DFT results

At the r²SCAN level, rubidium tellurate in C2/m, No. 12 shows a density-of-states mass of conduction electrons of 0.60 m_0, a Nc at 300 K of 1.2e+19 per cm³, an energy separation between the two lowest conduction bands of 1.05 eV, a hole effective mass mh* of 9.0 m_0, a mdh* of 6.6 m_0 and a valence band effective density of states Nv at 300 K of 4.3e+20 per cm³.